formula	case	method	remark	doping-induced shift of the lowest sublevel of the split valence band edge [eV]	weight of the lowest split VBM level in the spectral function [%]	energy of the second-lowest VBM-derived level in the doped crystal relative to the undoped VBM [eV]	spectral weight of the second-lowest VBM-derived level [%]
Zn2SnO4 (P4122) with Cl replacing 3.12% of the O atoms, i.e. 1.5×10²¹ Cl atoms per cm³	supercell with periodic neutral dopants, first shell 3 Zn and 1 Sn, lattice vectors of the undoped host (r2SCAN), local symmetry 1, scalar-relativistic (no SOC)	HSE06 on r²SCAN geometries	not checked against measurements	-0.076	59	0.019	30